Simulation summary

Crystal  Space group  Theory  net spin moment [μ_B/atom]
LiMnO<sub>2</sub>  P2<sub>1</sub>/c, No. 14  r²SCAN  0.00
La<sub>2</sub>GaI<sub>2</sub>  R-3m, No. 166  r2SCAN+D3  0.00